DFT results

C₁₆H₁₆I₂O₁₄Zn₂ (C2) | r²SCAN+rVV10 | CBM effective mass 30.00 m_0
tetragonal BaMoO₄ | DFT-r2SCAN | CBM effective mass 3.30 m_0